Simulation summary

At the LDA level, trigonal Ti2SnHfS8 (space group P3m1) (remark: doubtful: it includes the strain energy of another functional's geometry) shows a formation energy per atom of -1.25 eV per atom.